formula  system  functional  deformation energy of the substrate [eV]  E_def(adsorbate) [eV]  interaction term of the adsorption energy, with adsorbate and surface in their deformed geometries [eV]  nonlocal dispersion contribution to the adsorption energy [eV]
Ta(OEt)5 adsorbed on α-cristobalite SiO2(101) with 4.9 single silanols per nm²  coverage 0.61 per nm², intact  r²SCAN+rVV10  0.84  0.78  -3.20  -0.74